{"formula": "Li4TiO4", "sg": "Cmcm, No. 63", "xc": "PBE", "calculated direct gap Eg^dir [eV]": 4.65}
{"formula": "LuCo3Cu2", "sg": "P6/mmm, No. 191", "xc": "r²SCAN", "calculated band gap Eg [eV]": 0.00}